Simulation summary

GaN₃Sc₂ (#139), on the lattice of Sc2InN3; LDA; mean nearest-neighbour (NN) spacing: 2.212 angstrom; average distance from the Ga site to its 6 nearest neighbors: 2.237 angstrom